Simulation summary

HSE06 predicts that the Zn_La defect in hexagonal La2O3 [#164] (charge -2, spin 1/2, about Cs symmetry, nucleus: La with 7 O at 2.34 to 2.76 Å, 6.16 Å from the atom with the most spin) (remark: this charge is never the stable one; the isotropic part lacks core polarization) has a principal ¹³⁹La hyperfine value (smallest in size) of 30.3 MHz, a principal ¹³⁹La hyperfine value (middle in size) of 30.3 MHz and a principal ¹³⁹La hyperfine value (largest in size) of 30.9 MHz.